First-principles data

According to SevenNet-0 (machine-learned potential), Lu6Al2O in Fm-3m has a V/N of 23 Å^3/atom.

At the DFT (r2SCAN) level, PdAgAl2 in P4/mmm shows a V/N of 15 Å^3/atom.

According to DFT-PBEsol, Ag2CdGeSe2Te2 in C2 (+0.5% [010] uniaxial strain) has a V/N of 28 Å^3/atom.

According to DFT (r2SCAN), Rb2NaLiTe2 in P-4m2 has a V/N of 35 Å^3/atom.

At the DFT (LDA) level, P2Se3 in P2_1/m shows a V/N of 21 Å^3/atom.

At the PET-OMAD-S (machine-learned potential) level, PtCuS2 in Pmna shows a V/N of 18 Å^3/atom.

At the DFT-PBEsol level, GaAlO3 in Pmn2_1 shows a V/N of 14 Å^3/atom.

According to PET-MAD-S 1.6 (machine-learned potential), In4AlN4Sb in R3m has a V/N of 18 Å^3/atom.